- InRu2O6 (P42/mnm): DFT (r2SCAN) magnetization M 0.00 μB/atom
- Sr2AlS3 (Pmc21): DFT (r2SCAN) magnetization M 0.00 μB/atom
- Mn3Fe2Ge (P2/c): DFT (r2SCAN) magnetization M 0.00 μB/atom
- HfZrSe2S2 (P2/m): r2SCAN+rVV10 magnetization M 0.00 μB/atom
- CoPtIn (Cmcm): DFT (r2SCAN) magnetization M 0.73 μB/atom
- MoPd15Be16 (Fm-3m): DFT (PBEsol) magnetization M 0.00 μB/atom
- Gd3Ga5O12 garnet: DFT (r2SCAN) (remark: the magnetic order is undecided) magnetization M 0.00 μB/atom
- YCrC2 (P63/mmc): DFT (r2SCAN) magnetization M 0.00 μB/atom
- Ni2InAlO5 (P21): hybrid DFT (HSE06) (remark: the magnetic order is undecided) magnetization M 0.06 μB/atom
- RbSrBr3 (Pnma): DFT (r2SCAN) magnetization M 0.00 μB/atom
- Li2La2Ge3 (Cmcm): DFT (r2SCAN) magnetization M 0.00 μB/atom
- TiAg5Hg (P4/nmm): DFT (r2SCAN) (remark: the magnetic order is undecided) magnetization M 0.04 μB/atom